Calculated properties

## HgBe4S5 (I-4)
HSE06+BSE results
optical reflectivity at a wavelength of 589 nm: 19.68 %
refractive index n (λ = 589 nm): 2.595